Computed values

| crystal | system | method | remark | reactant adsorption energy (negative if bound) [eV] | ΔE from infinitely separated reactants to infinitely separated products [eV] | energy of reaction with all products still adsorbed, relative to the isolated reactants [eV] | energy of desorption of the volatile reaction product [eV] |
|---|---|---|---|---|---|---|---|
| Si(111) with hydrogen termination | reaction SiHCl3(g) + H* → SiHCl2* + HCl(g) (exchange with a surface group; the two bonds swap partners) at a surface Si atom, 1.15 nm² cell | r2SCAN+rVV10 | not checked against measurements | -0.25 | 0.62 | 0.41 | 0.21 |